Crystal; Space group; Case; Functional; Result
(0001)-oriented Mo4 V1 W8 surface; No. 166; film thickness 11.7 Å; DFT-r2SCAN; DOS within ~0.2 eV of EF 0.661 states/eV per atom
(100)-oriented F1 P1 Ru1 Sr1 surface; No. 129; film thickness 10.0 Å; r²SCAN+SOC; DOS within ~0.2 eV of EF 0.243 states/eV per atom
N3 O1 Zr6; No. 146; -; DFT-r2SCAN; ΔHf -1.82 eV/atom
(11-20)-oriented K1 Pr1 S2 surface; No. 166; film thickness 4.1 Å; DFT-HSE06; magnetization M 0.50 Bohr magnetons per atom